Computed values

1. aqueous-phase [Co(C₁₀H₁₂N₂O₈)]−, octahedral, singlet, ligand bound by 2 amine N and 4 carboxyl O; ligand, in any protonation state: ethylenediaminetetraacetate: ωB97M-V/SMD//B3LYP-D4 with no outer waters WBI_min(Co–O_carboxyl) 0.33, largest Wiberg index of the Co–O bonds to carboxyl donor atoms 0.36, Wiberg bond order between cobalt and the ligand's amine nitrogen 0.41